zincblende zinc selenide (space group F4̄3m) by r²SCAN+D3(BJ) → calculated band gap Eg 1.9 eV; vs measured: band gap = 2.58 eV (sphalerite, at Γ)